First-principles data

formula & system & method & remark & quadrupole coupling C_Q of ¹⁷O [MHz] & field-gradient asymmetry η \\
\hline
a-InGaZnO4 (low density, 5.53 g/cc) & O atom (bonded to 2 In and 1 Ga; 3.78 Å from the defect) at an O vacancy holding one H (charge -1; as H on metal; the missing O was bonded to 4 In; nearest metals In at 1.9 Å, In at 2.0 Å, In at 2.5 Å, In at 2.7 Å and Ga at 3.6 Å) & r2SCAN & such values missed their lab check; a learned potential made the glass; metals trap two of the electrons, and in HSE06 such forms are almost never as stable as charge +1; includes a lasting rearrangement of the glass & 5.09 & 0.19 \\